We ran r2SCAN on Ti2Ni3Sn2 in R3m and found that its density of states at the Fermi level with spin-orbit coupling is 0.49 per eV per atom. When tetragonal Y2FeIrSi2 in P-4m2, #115 is calculated with r2SCAN, the density of states at the Fermi level with spin-orbit coupling is 0.44 per eV per atom and the atomisation energy per atom including spin-orbit effects is 5.53 eV/atom. When orthorhombic MgAg4Sn in Cmmm, #65 is calculated with r2SCAN, the density of states at the Fermi level with spin-orbit coupling is 0.26 per eV per atom. When monoclinic Hf2Zr8Ti in C2/m, #12 is calculated with r2SCAN, the density of states at the Fermi level with spin-orbit coupling is 1.04 per eV per atom and the atomisation energy per atom including spin-orbit effects is 5.50 eV/atom. We ran r2SCAN on monoclinic Li2UHf2S6 in C2/m, #12 and found that its density of states at the Fermi level with spin-orbit coupling is 0.33 per eV per atom. When monoclinic La2ScHfAs4 in P2/m, #10 is calculated with r2SCAN, the density of states at the Fermi level with spin-orbit coupling is 0.24 per eV per atom. We ran r2SCAN on monoclinic Ca2CuSn2 in C2/m, #12 and found that its density of states at the Fermi level with spin-orbit coupling is 0.31 per eV per atom. We ran r2SCAN+rVV10 on monoclinic Co5PtSe12 in C2/m, #12 and found that its density of states at the Fermi level with spin-orbit coupling is 0.56 per eV per atom. We ran r2SCAN+rVV10 on monoclinic Sr3Mg2Bi4 in C2/m, #12 and found that its density of states at the Fermi level with spin-orbit coupling is 0.65 per eV per atom. When rhombohedral Mg4PdPt3 in R-3m, #166 is calculated with r2SCAN, the density of states at the Fermi level with spin-orbit coupling is 0.39 per eV per atom. We ran r2SCAN on rhombohedral Hf4Co3Ir in R-3m, #166 and found that its density of states at the Fermi level with spin-orbit coupling is 0.36 per eV per atom and its atomisation energy per atom including spin-orbit effects is 6.15 eV/atom. When hexagonal LaTaSi3 in P6_3/mmc, #194 is calculated with r2SCAN, the density of states at the Fermi level with spin-orbit coupling is 0.47 per eV per atom and the atomisation energy per atom including spin-orbit effects is 5.70 eV/atom.